{"compound": "wurtzite ZnO(10-10) fluorinated to 11.9 F/nm²", "system": "surface Zn atom (bonded to 3 O and 2 F; 1.4 Å below the adsorbate-free surface's top heavy atom) beside intact adsorbed aniline, surface coverage 0.75 nm⁻²", "method": "HSE06 ΔSCF on r2SCAN+rVV10 geometries", "remark": "its lab check passed, but had no case like this; the surface is metastable, as it has a lower form; a bond of the surface opens", "core-level Zn 2p3/2 binding-energy shift (relative to the substrate's own line) [eV]": 0.15}